First-principles data

1. dried amorphous SiO2, with strained, exposed Si and 1.4 free OH per nm², reaction O-H* + SiH3(NiPr2) → O-SiH3* + HNiPr2 (first ligand exchange), 1.45 nm² cell: HSE06-D3(BJ)//r²SCAN+rVV10 (remark: not checked against measurements; a more strongly bound state lies off this path; may bind too strongly, as part of the slab is held; one patch of a glass that a learned potential made; the gas binds more strongly elsewhere, from where a barrier would be higher) adsorption energy before reaction (negative if bound) -0.94 eV
2. (0001)-oriented β-Si₃N₄ covered by NH₂ and NH species at respective areal densities of 6.0 and 6.0 per nm², etch step (*N)SiF3 + FNO(g) → *N(NO) + SiF4(g) (FNO breaking the last Si-N back bond; once the site has reacted with 2 HF), 1.50 nm² cell: HSE06-D3(BJ)//r²SCAN+rVV10 (remark: not checked against measurements) adsorption energy before reaction (negative if bound) -0.39 eV, reaction energy (from the separated reactants to the separated products) -1.26 eV, reaction energy (from the separated reactants to the separated products, at the best site found) -1.39 eV, reaction energy (from the separated reactants to the adsorbed products, before desorption) -1.50 eV, desorption energy of the gaseous product 0.24 eV